First-principles data

SrBiO3(011)/InVO4(011) interface by r2SCAN+rVV10 -> work of separation per unit area 1.06 J/m^2, minimum distance across the interface d_min 2.11 angstrom, interfacial dipole -2.69 eV
Au(100)/RuSb2(101) interface by r2SCAN+rVV10 -> minimum distance across the interface d_min 2.67 angstrom, interfacial dipole 0.412 eV
Fd-3m LaRh2(111) on P63/mmc MoS2(0001) by r2SCAN+rVV10 -> minimum distance across the interface d_min 2.36 angstrom, interfacial dipole -1.77 eV
double-layer MoSSe by r2SCAN+rVV10 (remark: this method failed a lab check: work of separation) -> separation energy per unit area 0.355 J/m^2
TlCl(110)/Si(110) interface by r2SCAN+rVV10 -> work of separation per unit area 0.904 J/m^2, minimum distance across the interface d_min 2.22 angstrom, interfacial dipole -1.31 eV
Au(111)/BeS(110) by r2SCAN+rVV10 with HSE06 band edges (remark: this method failed a lab check: a barrier's change between two metals on one substrate) -> electron Schottky barrier 1.69 eV, hole Schottky barrier 2.39 eV
InAs(100)/Sb2Se3(100) interface by r2SCAN+rVV10 -> work of separation per unit area 0.287 J/m^2, minimum distance across the interface d_min 2.85 angstrom, interfacial dipole 0.293 eV
BaZrO3(100)/InGaP2(100) [zincblende (110)] interface by r2SCAN+rVV10 -> work of separation per unit area 0.758 J/m^2, minimum distance across the interface d_min 2.20 angstrom, interfacial dipole -1.28 eV